## Ca2CoPt3 (C2/m)
HSE06 results
calculated Eg: 0.00 eV

## YInPbCl6 (P312)
TASK results
calculated Eg: 5.42 eV

## W2MnPtNi2 (P4mm), -1.6% biaxial strain in the (100) plane
HSE06 results
calculated Eg: 0.00 eV

## C4MoNb3 (R-3m)
HSE06 results
calculated Eg: 0.00 eV

## scheelite-type AsErO4
HSE06 results
calculated Eg: 5.99 eV

## CrRu2MgZn (Pmmn), +0.75% biaxial strain in the (100) plane
r²SCAN+SOC results
calculated Eg: 0.00 eV

## GePdSiY (Cmcm), +0.5% (010) biaxial strain
GGA-PBEsol results
calculated Eg: 0.00 eV

## Pd2W3 (I4/mmm)
GGA-PBEsol results
calculated Eg: 0.00 eV

## Co4Fe4Ge3Si (Cm)
HSE06 results
calculated Eg: 0.00 eV

## CoFe3IrPd (P3m1)
WC results
calculated Eg: 0.00 eV

## AgSe4SiTl (I-4)
PBE0 results
calculated Eg: 2.21 eV

## C22H12Se4 (P-1), at the lattice parameters of C22H12S4
rVV10 results
calculated Eg: 1.28 eV

## α-tungsten trioxide (P4/ncc), uniaxial strain ε = +3.6% along [100]
HSE06 results
calculated Eg: 1.60 eV
observed: unstrained WO3 (monoclinic I (γ-WO3), P21/c): band gap 2.79 eV (powder, sheet-like crystals, mainly {002} facets)

## rhombohedral molybdenum disulfide, [11-20]–[0001] shear strain: +2.25%
HSE06+D3 results
calculated Eg: 1.58 eV

## AlCd2O8Sc3 (R-3m)
r²SCAN results
calculated Eg: 3.05 eV

## OP2S2 (C2/m)
DD-PBE0 results
calculated Eg: 1.88 eV

## Br3C2N (Cmc21), under 3 GPa
GW (G₀W₀@HSE06) results
calculated Eg: 5.46 eV

## FeNiPt2 (P4/mmm), -1.5% (001) biaxial strain
GGA-PBEsol results
calculated Eg: 0.00 eV

## Au2Cr (Pnma)
TM results
remark: not the ground state
calculated Eg: 0.00 eV

## InPd4 (Imma), at the lattice parameters of Au4In
GGA-PBEsol results
calculated Eg: 0.00 eV

## ScTe (P63/mmc), +2% biaxial strain in the (0001) plane, other dimensions held
HSE06 results
calculated Eg: 0.00 eV

## Ba2Se4Tc (I4/mmm)
vdW-DF-cx results
calculated Eg: 0.00 eV

## C12H12Cl4CuN2 (P-1)
rVV10 results
calculated Eg: 0.55 eV

## BeCdHgSe3 (P3m1)
M06-2X results
calculated Eg: 3.73 eV